column-ordered Mg-substituted ZnO (50% of cations, whole columns along c) in the layered hexagonal structure with the buckling fixed at zero, fully relaxed Zn24Mg24O48 supercell by LDA (remark: not checked against measurements) => energy relative to the wurtzite phase 9.4 meV per formula unit
halite-type Ga0.75Sc0.25N with lutetium replacing 16.7% of the host cations, no applied stress, one SQS realization with cell contents Ga28Sc12Lu8N48 by HSE06 on r²SCAN+rVV10 geometries (remark: the same calculation in r2SCAN+rVV10 missed its lab check) => energy relative to the wurtzite phase 332.0 meV per formula unit
layered hexagonal AlN (layers constrained to be planar) with 25% of all cations replaced by B, exclusively in alternate basal planes, fully relaxed Al36B12N48 supercell by r²SCAN+rVV10 (remark: not checked against measurements) => energy relative to the wurtzite phase 323.6 meV per formula unit
Mg+Zr co-substituted rocksalt GaN (cation-site fractions: 16.7% Mg, 16.7% Zr), no applied stress, one SQS realization with cell contents Ga32Mg8Zr8N48 by r²SCAN+rVV10 (remark: this method missed its lab check) => energy relative to the wurtzite phase 403.2 meV per formula unit
sphalerite-type GaN with Lu occupying 50% of the cation sublattice, no applied stress, one SQS realization with cell contents Ga24Lu24N48 by LDA (remark: not checked against measurements) => energy relative to the wurtzite phase 102.2 meV per formula unit
Li+Zr co-substituted rocksalt GaN (cation-site fractions: 2.08% Li, 4.17% Zr), no applied stress, one SQS realization with cell contents Ga45Zr2LiN48 by r²SCAN (remark: the same calculation in r2SCAN+rVV10 missed its lab check) => energy relative to the wurtzite phase 826.2 meV per formula unit
zinc and tantalum co-doped zinc blende AlN, 33.3 at.% Zn and 16.7 at.% Ta on the cation sublattice, no applied stress, one SQS realization with cell contents Al24Zn16Ta8N48 by r²SCAN (remark: not checked against measurements) => energy relative to the wurtzite phase 47.3 meV per formula unit
zinc blende AlN with Mg on 8.33% of the cation sites and Ta on 4.17% of the cation sites, stress-free, one quasi-random Al42Mg4Ta2N48 cell by LDA (remark: not checked against measurements) => energy relative to the wurtzite phase 89.7 meV per formula unit
layered hexagonal (held flat) AlN with Zn on 2.08% of the cation sites and O on 2.08% of the anion sites, stress-free, one quasi-random Al47ZnN47O cell by PBEsol (remark: not checked against measurements) => energy relative to the wurtzite phase 187.4 meV per formula unit
zinc and hafnium co-doped zinc blende AlN, 4.17 at.% Zn and 4.17 at.% Hf on the cation sublattice, no applied stress, one SQS realization with cell contents Al44Zn2Hf2N48 by r²SCAN+rVV10 (remark: not checked against measurements) => energy relative to the wurtzite phase 59.7 meV per formula unit
layered hexagonal (held flat) Al0.67Sc0.33N with In on 4.17% of the cation sites, stress-free, one quasi-random Al30Sc16In2N48 cell by r²SCAN (remark: not checked against measurements) => energy relative to the wurtzite phase 100.7 meV per formula unit
sphalerite-type Al0.67Sc0.33N with La occupying 2.08% of the cation sublattice, no applied stress, one SQS realization with cell contents Al31Sc16LaN48 by r²SCAN+rVV10 (remark: not checked against measurements) => energy relative to the wurtzite phase 114.0 meV per formula unit